First-principles data

Ga3YN4 [P-43m], on the lattice of Ga3InN4
functional: PBEsol
average nearest-neighbour interatomic distance: 1.979 Å
mean Y-site bond distance (CN = 4): 2.154 Å